Computed values

Within r2SCAN meta-GGA, AgZn6AlTe2S6 in Pmn2_1, no. 31 is found to have a formation energy of -0.83 eV/atom.
RbTlTi2O5 in P2_1/c, no. 14 was studied in HSE06 hybrid DFT, where its formation energy equals -2.55 eV/atom.
In2Ti4O9 in P-1 was studied in r²SCAN+rVV10, where its formation energy equals -2.83 eV/atom.
Within r2SCAN meta-GGA, C15 ScAl2 is found to have a formation energy of -0.53 eV/atom. As measured, ScAl2 (Fd-3m) has a formation enthalpy of -141.6 kJ/mol, or -0.4892 eV/atom (reaction calorimetry).
Within r2SCAN meta-GGA, BaMo3N6 in P-62m is found to have a formation energy of -0.38 eV/atom.
Within r²SCAN0, BaMgH3Cl in Pnma, no. 62 is found to have a formation energy of -1.02 eV/atom.
Within r2SCAN meta-GGA, LuCo in Pm-3m is found to have a formation energy of -0.21 eV/atom.
Ba12Zn11Zr2SnS28 in P1, no. 1 was studied in HSEsol, where its formation energy equals -1.65 eV/atom.
Within r2SCAN meta-GGA, Zr3Ta6PbSnC7 in P3m1, no. 156 is found to have a formation energy of -0.67 eV/atom.
lithium dichromate (Li2Cr2O7) in Pnma, no. 62 was studied in r²SCAN+rVV10, where its formation energy equals -1.96 eV/atom.
Within r2SCAN meta-GGA, Zn36SiSe35 in P31m is found to have a formation energy of -0.79 eV/atom.
Within DFT (PBEsol), TaN in P63/mmc is found to have a formation energy of -1.25 eV/atom. In experiments on TaN (phase not stated), the formation enthalpy is -252.3 kJ/mol (298 K).